DFT results

Zr2FeCo3 (12-32) (No. 166); r²SCAN; surface energy σ: 2.35 J m-2
Fe13Ge2 (P-1), (131) surface; r²SCAN; surface energy σ: 2.21 J m-2